Simulation summary

[PET-MAD-S 1.6+D3(BJ) (machine-learned potential)] monoclinic GePbN2O [Cm] (remark: without LO-TO splitting): ω_max(Γ) = 778 cm-1
[r²SCAN] AlB4N5 [R3m], -1% biaxial strain in the (0001) plane (remark: without LO-TO splitting): ω_max(Γ) = 1273 cm-1